Relaxed structures from a DFT study of the gas-phase oxygen transfer Ru(CH2CHCHCH2)(CO)2 + N2O → RuO(CH2CHCHCH2)(CO)2 + N2

They can include metastable forms and fragments. Learned potentials proposed many of the starting structures.

A free molecule (6 C, 6 H, 3 O and 1 Ru atoms, singlet), relaxed in ωB97X-D3(BJ):
16
pbc="F F F"
Ru -1.834 0.477 0.192
C 2.066 -1.239 -0.519
H 2.798 -1.265 -1.33
H 1.931 -2.154 0.066
C 1.364 -0.131 -0.252
H 1.518 0.772 -0.855
C 0.371 -0.032 0.832
H 0.342 -0.879 1.525
C -0.15 1.201 1.284
H -0.498 1.281 2.319
H 0.223 2.131 0.846
C -1.429 -1.33 -0.234
O -1.273 -2.433 -0.504
C -1.211 0.999 -1.472
O -0.91 1.373 -2.512
O -3.309 1.23 0.614

A free molecule (6 C, 6 H, 3 O and 1 Ru atoms, triplet), relaxed in ωB97X-D3(BJ):
16
pbc="F F F"
Ru -0.806 0.135 0.208
C 1.16 0.743 -0.704
H 1.897 0.786 0.101
H 1.218 1.57 -1.418
C 0.731 -0.521 -1.202
H 0.469 -0.663 -2.255
C 0.457 -1.569 -0.271
H -0.018 -2.49 -0.619
C 0.606 -1.269 1.117
H 1.487 -0.721 1.464
H 0.205 -1.991 1.833
C -0.535 1.515 1.552
O -0.293 2.306 2.334
C -1.87 1.128 -1.124
O -2.44 1.728 -1.904
O -2.269 -0.689 0.888

The reactants' complex (6 C, 6 H, 2 N, 3 O and 1 Ru atoms, singlet), relaxed in ωB97X-D3(BJ):
18
pbc="F F F"
Ru 0.208 0.469 -0.233
C 0.624 -1.183 -1.433
H -0.282 -1.74 -1.702
H 1.314 -1.077 -2.277
C 1.227 -1.432 -0.131
H 2.303 -1.548 0.021
C 0.352 -1.353 0.974
H 0.782 -1.326 1.982
C -1.032 -1.044 0.757
H -1.632 -0.834 1.65
H -1.586 -1.572 -0.025
C -1.192 1.245 -1.239
O -2.039 1.566 -1.943
C 1.613 1.48 -1.015
O 2.466 2.068 -1.505
N -2.12 2.323 2.322
N -1.069 2.097 2.043
O 0.063 1.863 1.755
